Computed values

Compound	Space group	Method	Remark	net magnetic moment μ [μ_B/atom]
Ti4UN4	I4/m, tetragonal	r2SCAN	-	0.00
Sr4Co3O10	P21/c	r2SCAN	the magnetic order is undecided	0.18
MnCu2SiTe4	I-42m, tetragonal	r²SCAN+rVV10	-	0.00
TiPbO4	I4_1md, tetragonal	r2SCAN	-	0.00
Al2AuNb	P4/mmm, tetragonal	r2SCAN	-	0.00
In8As7N	F-43m, cubic	r2SCAN	-	0.00
PtRaSi3	I4mm, tetragonal	r2SCAN	-	0.00
zinc-blende AlN	-	HSE06	-	0.00